First-principles data

HfO2 in the polar orthorhombic Pca2_1 structure with Ce replacing 6.25% of the cations, the dopants filling adjacent (001) cation planes of the polar phase in turn, zero stress, Hf30Ce2O64 supercell, homogeneous switching with the polar and spacer layers exchanging roles / DFT (PBEsol) (remark: not checked against measurements) / relative energy of the reversed state (initial state = 0, dopants not redistributed): -0.8 meV per formula unit / spontaneous polarization P_s (half the switched charge along c): 51.7 μC cm⁻²
polar orthorhombic Hf0.5Zr0.5O2 (space group 29) with cation-site Al at 6.25% and compensating O vacancies on 1.56% of the O sublattice, ε = +1% (biaxial), (111) film, Hf15Zr15Al2O63 SQS supercell, uniform P reversal, spacer and polar layers trading places / DFT-LDA (remark: not checked against measurements) / relative energy of the reversed state (initial state = 0, dopants not redistributed): 28.2 meV per formula unit / spontaneous polarization P_s (half the switched charge along c): 45.1 μC cm⁻²
polar orthorhombic (Pca21) ZrO2 with Lu on 6.25% of the cation sites and Ta on 6.25% of the cation sites, no applied stress, one quasirandom Zr28Lu2Ta2O64 supercell, single-domain homogeneous reversal by way of the T phase (P4_2/nmc) / DFT (PBEsol) (remark: not checked against measurements) / relative energy of the reversed state (initial state = 0, dopants not redistributed): -2.5 meV per formula unit / spontaneous polarization P_s (half the switched charge along c): 54.3 μC cm⁻²
W-doped polar orthorhombic (Pca2_1) Hf0.5Zr0.5O2 with W on 6.25% of the cation sites and compensating vacancies on 3.12% of the cation sites, fully relaxed at zero stress, one Zr15Hf14W2O64 special quasirandom structure, uniform switching path that exchanges the polar and spacer layers / DFT (r2SCAN) (remark: not checked against measurements) / relative energy of the reversed state (initial state = 0, dopants not redistributed): 10.9 meV per formula unit / spontaneous polarization P_s (half the switched charge along c): 53.2 μC cm⁻²
HfO2 in the polar orthorhombic Pca2₁ phase with Al on 6.25% of the cation sublattice, layered by filling adjacent cation planes ⊥ b in turn, and charge-compensating vacancies on 1.56% of O sites, zero stress, Hf30Al2O63 supercell, homogeneous switching with the polar and spacer layers exchanging roles / DFT-LDA (remark: not checked against measurements) / relative energy of the reversed state (initial state = 0, dopants not redistributed): 9.6 meV per formula unit / spontaneous polarization P_s (half the switched charge along c): 47.9 μC cm⁻²
polar orthorhombic (Pca21) ZrO2 with Lu on 3.12% of the cation sites and Nb on 3.12% of the cation sites, fully relaxed at zero stress, one Zr30LuNbO64 special quasirandom structure, uniform switching path that exchanges the polar and spacer layers / DFT (PBEsol) (remark: not checked against measurements) / relative energy of the reversed state (initial state = 0, dopants not redistributed): 0.0 meV per formula unit / spontaneous polarization P_s (half the switched charge along c): 54.3 μC cm⁻²
Pca2₁ HfO2 with an uncompensated oxygen-vacancy concentration of 3.12% of the O sublattice, zero stress, Hf32O62 supercell, homogeneous switching with the polar and spacer layers exchanging roles / r2SCAN+rVV10 (remark: not checked against measurements) / relative energy of the reversed state (initial state = 0, dopants not redistributed): 14.8 meV per formula unit / spontaneous polarization P_s (half the switched charge along c): 54.7 μC cm⁻²
Pca21-phase HfO2 doped with 3.12% Gd and 3.12% Sc (cation-site basis) and containing 1.56% compensating O vacancies (O-site basis), fully relaxed at zero stress, one Hf30GdScO63 special quasirandom structure, uniform switching path that exchanges the polar and spacer layers / DFT (r2SCAN) (remark: not checked against measurements) / relative energy of the reversed state (initial state = 0, dopants not redistributed): 18.0 meV per formula unit / spontaneous polarization P_s (half the switched charge along c): 48.7 μC cm⁻²
polar orthorhombic ZrO2 (space group 29) with cation-site Mg at 3.12% and compensating O vacancies on 1.56% of the O sublattice, ε = +3% (biaxial), (001) film, Zr31MgO63 SQS supercell, uniform P reversal, spacer and polar layers trading places / DFT-LDA (remark: not checked against measurements) / relative energy of the reversed state (initial state = 0, dopants not redistributed): 11.8 meV per formula unit / spontaneous polarization P_s (half the switched charge along c): 42.3 μC cm⁻²
Pca21-phase HfO2 doped with 6.25% Al and 3.12% Si (cation-site basis) and containing 1.56% compensating O vacancies (O-site basis), fully relaxed at zero stress, one Hf29Al2SiO63 special quasirandom structure, uniform switching path that exchanges the polar and spacer layers / r2SCAN+rVV10 (remark: not checked against measurements) / relative energy of the reversed state (initial state = 0, dopants not redistributed): 20.4 meV per formula unit / spontaneous polarization P_s (half the switched charge along c): 36.5 μC cm⁻²
polar orthorhombic Hf0.5Zr0.5O2 (space group 29) with cation-site Cr at 6.25% and compensating O vacancies on 1.56% of the O sublattice, no applied stress, one quasirandom Hf15Zr15Cr2O63 supercell, single-domain homogeneous reversal by way of the T phase (P4_2/nmc) / DFT (PBEsol) (remark: not checked against measurements; the tetragonal structure is distorted) / relative energy of the reversed state (initial state = 0, dopants not redistributed): 28.0 meV per formula unit / spontaneous polarization P_s (half the switched charge along c): 48.6 μC cm⁻²
polar orthorhombic ZrO2 (space group 29) with cation-site Mn at 9.38% and compensating O vacancies on 4.69% of the O sublattice, no applied stress, one quasirandom Zr29Mn3O61 supercell, single-domain homogeneous reversal by way of the T phase (P4_2/nmc) / DFT (PBEsol) (remark: not checked against measurements; a more distorted form of the stress-free polar phase is lower; an electronic state is unsure; the tetragonal structure is no minimum here, so the path may pass by others) / relative energy of the reversed state (initial state = 0, dopants not redistributed): 8.2 meV per formula unit / spontaneous polarization P_s (half the switched charge along c): 42.4 μC cm⁻²
polar orthorhombic (Pca21) ZrO2 with Sc on 3.12% of the cation sites and Nb on 3.12% of the cation sites, fully relaxed at zero stress, one Zr30ScNbO64 special quasirandom structure, uniform switching path that exchanges the polar and spacer layers / r2SCAN+rVV10 (remark: not checked against measurements) / relative energy of the reversed state (initial state = 0, dopants not redistributed): -0.3 meV per formula unit / spontaneous polarization P_s (half the switched charge along c): 53.6 μC cm⁻²
polar orthorhombic (Pca21) HfO2 with Mg on 3.12% of the cation sites and compensating vacancies on 1.56% of the O sites, (111) film at +3% biaxial strain, one quasi-random Hf31MgO63 cell, uniform polarization reversal with the polar and spacer layers swapping roles / DFT (PBEsol) (remark: not checked against measurements) / relative energy of the reversed state (initial state = 0, dopants not redistributed): 9.1 meV per formula unit / spontaneous polarization P_s (half the switched charge along c): 42.0 μC cm⁻²
polar orthorhombic HfO2 (space group 29) with cation-site Ca at 3.12% and compensating O vacancies on 1.56% of the O sublattice, ε = +2% (biaxial), (111) film, Hf31CaO63 SQS supercell, uniform P reversal, spacer and polar layers trading places / r2SCAN+rVV10 (remark: not checked against measurements) / relative energy of the reversed state (initial state = 0, dopants not redistributed): 10.3 meV per formula unit / spontaneous polarization P_s (half the switched charge along c): 45.5 μC cm⁻² / P_s (⊥ film plane): 25.9 μC cm⁻²
polar Pca2₁ phase of Hf0.5Zr0.5O2 with 12.5 cat.% Nb and N on 6.25% of anion sites, fully relaxed at zero stress, one Hf14Zr14Nb4O60N4 special quasirandom structure, uniform switching path that exchanges the polar and spacer layers / DFT (r2SCAN) (remark: not checked against measurements) / relative energy of the reversed state (initial state = 0, dopants not redistributed): 28.7 meV per formula unit / spontaneous polarization P_s (half the switched charge along c): 53.9 μC cm⁻²
polar orthorhombic (Pca21) Hf0.5Zr0.5O2 with Lu on 3.12% of the cation sites and Ta on 3.12% of the cation sites, fully relaxed at zero stress, one Hf15Zr15LuTaO64 special quasirandom structure, uniform switching path that exchanges the polar and spacer layers / DFT (r2SCAN) (remark: not checked against measurements) / relative energy of the reversed state (initial state = 0, dopants not redistributed): -0.1 meV per formula unit / spontaneous polarization P_s (half the switched charge along c): 51.7 μC cm⁻²
polar orthorhombic (Pca21) HfO2 with Lu on 6.25% of the cation sites and Nb on 6.25% of the cation sites, fully relaxed at zero stress, one Hf28Lu2Nb2O64 special quasirandom structure, uniform switching path that exchanges the polar and spacer layers / DFT (r2SCAN) (remark: not checked against measurements) / relative energy of the reversed state (initial state = 0, dopants not redistributed): -1.0 meV per formula unit / spontaneous polarization P_s (half the switched charge along c): 52.1 μC cm⁻²
polar orthorhombic ZrO2 (space group 29) with cation-site Sc at 6.25% and compensating O vacancies on 1.56% of the O sublattice, Zr30Sc2O63 SQS (one configuration), (111) film strained biaxially by +3%, collective polarization reversal, o-t-o path / DFT (PBEsol) (remark: not checked against measurements; the polar phase is strongly distorted; the tetragonal structure is distorted) / relative energy of the reversed state (initial state = 0, dopants not redistributed): 10.0 meV per formula unit / spontaneous polarization P_s (half the switched charge along c): 38.8 μC cm⁻²
Si-doped, O-deficient polar orthorhombic Pca2_1 HfO2 with Si on 3.12% of cation sites and uncompensated vacancies on 1.56% of O sites, fully relaxed at zero stress, one Hf31SiO63 special quasirandom structure, uniform switching path that exchanges the polar and spacer layers / r2SCAN+rVV10 (remark: not checked against measurements) / relative energy of the reversed state (initial state = 0, dopants not redistributed): 27.6 meV per formula unit / spontaneous polarization P_s (half the switched charge along c): 49.6 μC cm⁻²
Pca2₁ Hf0.25Zr0.75O2 with an uncompensated oxygen-vacancy concentration of 6.25% of the O sublattice, fully relaxed at zero stress, one Zr24Hf8O60 special quasirandom structure, uniform switching path that exchanges the polar and spacer layers / DFT-LDA (remark: not checked against measurements; an electronic state is unsure) / relative energy of the reversed state (initial state = 0, dopants not redistributed): 14.6 meV per formula unit
polar orthorhombic (Pca21) Hf0.5Zr0.5O2 with Ti on 6.25% of the cation sites, (001) film at +2% biaxial strain, one quasi-random Hf15Zr15Ti2O64 cell, uniform polarization reversal through the tetragonal structure / r2SCAN+rVV10 (remark: not checked against measurements; the tetragonal structure is no minimum here, so the path may pass by others) / relative energy of the reversed state (initial state = 0, dopants not redistributed): 3.0 meV per formula unit / spontaneous polarization P_s (half the switched charge along c): 43.0 μC cm⁻²
o-HfO2:Zr (Pca2₁, 25% of cations) with the dopants filling successive neighbouring cation planes stacked along [010], zero stress, Hf24Zr8O64 supercell, homogeneous switching with the polar and spacer layers exchanging roles / DFT (r2SCAN) (remark: not checked against measurements) / relative energy of the reversed state (initial state = 0, dopants not redistributed): 0.0 meV per formula unit / spontaneous polarization P_s (half the switched charge along c): 52.1 μC cm⁻²
polar orthorhombic (Pca21) HfO2 with Al on 6.25% of the cation sites, Ce on 3.12% of the cation sites and compensating vacancies on 1.56% of the O sites, stress-free, one quasi-random Hf29Al2CeO63 cell, uniform polarization reversal with the polar and spacer layers swapping roles / DFT-LDA (remark: not checked against measurements) / relative energy of the reversed state (initial state = 0, dopants not redistributed): 16.4 meV per formula unit / spontaneous polarization P_s (half the switched charge along c): 49.3 μC cm⁻²